Calculated properties

DFT-PBEsol predicts that a gold-for-nickel substitution (Au_{Ni}) in Ni4CoHf in F-43m (1 in 16) has a ΔE_sub of 0.6 eV.